Calculated properties

Q: What does r²SCAN+rVV10 give for a 5-atom niobium cluster on the bare (110) surface of rutile TiO₂ (most stable structure that is 3D or stands on the surface) (remark: depends on the slab's thickness)?
A: The shortest Nb-Nb distance within the cluster is 2.71 Å, the shortest distance to a surface O atom is 2.05 Å, the net Bader charge on the cluster is 3.32 e, the net Hirshfeld spin moment on the cluster is 1.1 μB and the adhesion energy against the free cluster frozen in this shape (positive if bound) is 13.34 eV.

Task: estimate the RPBE result for a 3-atom Nb cluster on Co(0001) (lowest flat-lying form).
Answer: shortest Nb-Nb distance within the cluster 2.79 Å, shortest distance to a surface Co atom 2.38 Å, net Bader charge on the cluster 1.44 e, net Hirshfeld spin moment on the cluster 0.6 μB and adhesion energy against the free cluster frozen in this shape (positive if bound) 9.91 eV